TM gives Ge2HfTiO6 (R3m) (remark: doubtful) an electron effective mass of 1.52 m_0.